A F_i center in zinc-blende SiGe (F-43m, No. 216) (an ordered alloy, charge 0, spin 1/2, about Cs symmetry, nucleus: Ge with 4 Si at 2.38 to 2.41 Å, 3.26 Å from the atom with the most spin) was studied in PBEsol on HSE06 geometries (remark: this charge is never the stable one; the isotropic part lacks core polarization), where its a_iso(⁷³Ge) equals -14.6 MHz and its anisotropic ⁷³Ge hyperfine coupling constant b (A∥ = a + 2b) equals 0.08 MHz.

Within harmonic transition-state theory on optB88-vdW//rev-vdW-DF2, the formation of SiH3SiH2SiH2* and H* from adsorbed Si3H8 on (010)-oriented ScSi with Sc/Si surface termination (Miller indices for c < a < b) (remark: the same calculation in rev-vdW-DF2 missed its lab check on barriers; it probably has a faster way to split) is found to have a log₁₀ of the forward rate constant kf (s⁻¹) at 200 °C of 12.8, a log₁₀ of the forward rate constant kf (s⁻¹) at 300 °C of 12.9, a log₁₀ of the forward rate constant kf (s⁻¹) at 400 °C of 13.0 and a common logarithm of the reaction probability per molecule striking the surface from the gas at 300 °C of 0.0.